Computed values

## step with initial state CF* and final state C* + F* on Rh (111)
harmonic transition-state theory on optB88-vdW//rev-vdW-DF2 results
remark: the same calculation in rev-vdW-DF2 missed its lab check on barriers
log10(kf/s⁻¹) at 200 °C: -2.2
log10(kf/s⁻¹) at 300 °C: 0.5
log10(kf/s⁻¹) at 400 °C: 2.4
log₁₀(k_−1/s⁻¹), reverse step, per site with θ = 1 for each reacting adsorbate, T = 300 °C: 3.4

## CO2 adsorbed on (110)-oriented, Al/Ni-terminated NiAl after prior adsorption of 4.3 CO per nm², surface cell area 0.94 nm²
rev-vdW-DF2 results
net adsorbate charge (Bader partitioning of the electron density): -1.44 e
adsorption-induced work function change: 0.28 eV
ω_max of the adsorbate (harmonic): 1305 cm^-1

## surface-chlorinated monoclinic HfO2(-111) (Cl coverage: 9.2 atoms/nm²), reaction Hf* + 4 Cl* + 3 HBr(g) → Hf vacancy + HfClBr3(g) + 3 HCl(g) at a top Hf atom (originally bonded to 4 O and 3 Cl), 1.31 nm² surface cell
HSE06-D3(BJ)//r²SCAN+rVV10 results
remark: r2SCAN+rVV10 missed its lab check on which materials etch; includes the strain of a crowded layer; may include a rearrangement of the surface
overall reaction energy, normalised to the number of atoms removed: 1.81 eV

## reactant complex (RC) for the ligand-exchange reaction RhCl(CO)2 + Al(CH3)3 → Rh(CH3)(CO)2 + Al(CH3)2Cl in the gas phase, singlet spin state
ωB97X-D3(BJ) results
distance between the Rh and Cl atoms whose bond is broken in the reaction: 2.31 Å
Mayer bond order of the Rh–Cl bond broken in the reaction: 0.84
distance between the Al and C atoms whose bond is broken in the reaction: 2.18 Å
Mayer bond order of the Al–C bond broken in the reaction: 0.49
Rh–C separation for the bond created by the reaction: 2.16 Å
Mayer bond index of the Rh-C bond that the reaction creates: 0.63

## gas-phase SeCl⁺ production via e⁻ + Se(CF3)Cl → SeCl⁺ + CF3 + 2e⁻
r²SCAN-D4//ωB97X-D3(BJ) results
remark: not checked against measurements
thermochemical threshold at 0 K: 11.61 eV

## non-crystalline SiO2 carrying 4.1 OH per nm² of surface, C atom (in a molecule with no bond to the surface; bonded to H and 2 C; one of 2 alike) of intact adsorbed pyrrole, adsorbed at an areal density of 0.69/nm²
HSE06 ΔSCF on r²SCAN+rVV10 geometries results
remark: its lab check passed, but had no case like this; one small patch, and a learned potential made the glass; the surface is metastable, as it has a lower form
BE(C 1s) relative to E_vac of the surface prior to adsorption (single-line experimental calibration): 290.07 eV

## (100)-oriented Si0.5Ge0.5 (2×1 surface reconstruction, termination of 1 Cl/dimer atom), one impact of a neutral 25 eV Ar atom, incident along the normal, on a line that passes 0.53 Å from Cl 2.0 Å above the top and 1.22 Å from Ge at the top, slab at 0 K
r²SCAN+rVV10 on r²SCAN geometries results
remark: not checked against measurements; one trajectory, not a mean
net energy change of the relaxed slab plus any departed species at rest, relative to the pristine slab and the free projectile: 4.65 eV

## MnP-type NiSi, Sb dopant on a Si site
GGA-PBEsol results
remark: not checked against measurements
trace of the relaxation volume tensor: 10.0 Å^3
biaxial strain coefficient of the formation energy, (001) plane, tensile strain positive: -146 meV/%
∂E_form/∂ε for [100] uniaxial loading with free lateral relaxation, tensile strain positive: -38 meV/%

## B at the Σ17 (530)[001] STGB in bcc Mo, solute coverage of one atom per 0.87 nm²
r²SCAN results
remark: not checked against measurements
E(solute at its most stable site on either fracture surface) − E(solute on an interstitial site in bulk Mo): -3.06 eV

## SiC (No. 216), under [110] uniaxial tensile stress
r²SCAN results
shortest Si–C bond length at peak stress among bonds present in the unstrained crystal: 1.85 Å
max. Si-C interatomic distance at max. stress (zero-strain neighbor list): 2.20 Å

## parallel H-MoTe2 homobilayer along the lateral displacement pathway from AbA BcB to AbA CaC, biaxial strain of +1%, stacking sequence read from the bottom up, capital letters denote anions
r²SCAN+rVV10 results
remark: not checked against measurements
max. interlayer shear stress: 432 MPa
2D elastic coefficient C11 for an individual layer: 84.5 N/m
2D elastic coefficient C12 for an individual layer: 20.0 N/m

## wurtzite CdS, W dopant on a Cd site
DD-RSH-CAM results
nearest-neighbour W–S distance, charge state +1: 2.37 Å
off-center distance of the W dopant, charge state +1: 0.12 Å
nearest-neighbour W–S distance, charge state 0: 2.41 Å
off-center distance of the W dopant, charge state 0: 0.23 Å

## gaseous Ru(CO)4(PH3), name: tetracarbonyl(phosphine)ruthenium
ωB97M-V//ωB97X-D3(BJ) results
Ru 4d weight in the hole orbital created by vertical ionization: 47 %
C 2p weight in the hole orbital created by vertical ionization: 19 %
O 2p weight in the hole orbital created by vertical ionization: 15 %
P 3p weight in the hole orbital created by vertical ionization: 9 %
RMS radius of the orbital vacated by vertical ionization: 1.9 Å

## c-C5H6 adsorbate on the (10-15) facet of Ru
detailed balance with unit sticking on rev-vdW-DF2 results
remark: this method missed its lab check on binding energies
log10 of the thermal desorption rate constant k_des in s⁻¹ at 200 °C: -12.0
log10 of the thermal desorption rate constant k_des in s⁻¹ at 300 °C: -6.9
log10 of the thermal desorption rate constant k_des in s⁻¹ at 400 °C: -3.3

## vacuum-separated Hf0.5Zr0.5O2 (100) slab containing 6 cation planes and constructed from the antipolar orthorhombic structure (space group Pbca), uncapped, strained +3% along both in-plane axes, Hf and Zr each occupying every other cation plane, face indexed on a 10.0 × 5.2 × 5.1 Å lattice
HSE06 on r²SCAN+rVV10 geometries results
remark: not checked against measurements
surface energy σ (mean of both faces, relative to the equally strained crystal): 1.64 J m-2
excess energy over the strain-free bulk monoclinic polymorph (P21/c): 619.5 meV per cation
energy of the corresponding bulk at the same strain with respect to unstrained monoclinic (P21/c) bulk: 139.0 meV per cation
magnitude of the vacuum-level offset between the two faces: 0.00 eV

## (112) twin boundary in the C54 phase of TiSi2, cell setting with a < b < c
r²SCAN + Landauer transport results
remark: this method missed its lab check on pure metals' clean boundaries
Sharvin-corrected specific resistance: 1.56 fΩ m²
average electron reflection coefficient: 49.3 %
areal Landauer conductance: 0.3152 ×10¹⁵ S/m²